Computed values

hcp Ru (space group P63/mmc) / PBEsol / lattice constant a 2.6912 Å / lattice constant c 4.2476 Å [experimental value: a = 2.706 Å (hexagonal, 293 K)]
polar orthorhombic ZrO2 whose cation sites are 6.25% Y and 6.25% Sc, with 3.12% of the O sites vacant to compensate, stress-free, one quasi-random Zr28Y2Sc2O62 cell / r²SCAN (remark: not checked against measurements; a more distorted form of the stress-free polar phase is lower) / lattice constant a 5.279 Å / lattice constant b 5.086 Å / lattice constant c 5.135 Å
layered hexagonal GaN alloyed with In (16.7% of the cation sublattice), flat layers imposed, stress-free, one quasi-random Ga40In8N48 cell / LDA (remark: not checked against measurements) / lattice constant a 3.343 Å / lattice constant c 4.744 Å
rocksalt (RS) Al0.75Sc0.25N supercell with substitutional doping of 2.08 Zn per 100 cations and 2.08 O per 100 anions, stress-free, one quasi-random Al35Sc12ZnN47O cell / r2SCAN+rVV10 (remark: not checked against measurements) / lattice constant a 4.175 Å
α-Mg / r²SCAN / lattice constant a 3.180 Å / lattice constant c 5.156 Å [experimental value: a = 3.21, c = 5.21 Å (hcp, 298 K)]
w-AlN:Sc with Sc at 12.5% of cation sites, stress-free, one quasi-random Al42Sc6N48 cell / r2SCAN+rVV10 / lattice constant a 3.160 Å / lattice constant c 4.995 Å
wurtzite AlN with Li on 4.17% of the cation sites and Si on 8.33% of the cation sites, stress-free, one quasi-random Al42Si4Li2N48 cell / LDA (remark: not checked against measurements) / lattice constant a 3.080 Å / lattice constant c 4.926 Å
Sr2ZrO4 member of the Ruddlesden-Popper homologous series, (001) film at +2% biaxial strain, space group P42/ncm, the ideal Ruddlesden-Popper cell's axes a ≤ b / LDA (remark: not checked against measurements) / lattice constant a 4.188 Å / lattice constant b 4.188 Å / lattice constant c 12.081 Å / volume per formula unit 105.95 Å³ / mean bond angle at the anions that join octahedra 169.5 degrees
La- and Nb-codoped o-ZrO2 (Pca2₁), La at 6.25% and Nb at 6.25% of the cation sublattice, (001) film at -2% biaxial strain, one quasi-random Zr28La2Nb2O64 cell / PBEsol (remark: not checked against measurements) / lattice constant a 5.172 Å / lattice constant b 4.985 Å / lattice constant c 5.180 Å
anatase TiO2 with 4 interstitial H and 1 Ti vacancy in 16 formula units, lowest arrangement found, stress-free, space group P-4, the ideal anatase cell's axes a ≤ b / r2SCAN+rVV10 (remark: not checked against measurements) / lattice constant a 3.773 Å / lattice constant b 3.773 Å / lattice constant c 9.562 Å / volume per formula unit 34.03 Å³
Ba-substituted perovskite SrTiO3 (2 Ba on Sr sites per 8 formula units), one quasi-random cell, stress-free, space group Cm, pseudocubic axes a ≤ b ≤ c / r2SCAN+rVV10 (remark: not checked against measurements) / lattice constant a 3.915 Å / lattice constant b 3.928 Å / lattice constant c 3.928 Å / volume per formula unit 60.40 Å³ / mean bond angle at the anions that join octahedra 175.5 degrees / largest deviation of a cell angle from 90° 0.1 degrees
wurtzite ZnO with La on 12.5% of the cation sites and compensating vacancies on 6.25% of the cation sites, stress-free, one quasi-random Zn39La6O48 cell / r²SCAN (remark: not checked against measurements) / lattice constant a 3.300 Å / lattice constant c 5.283 Å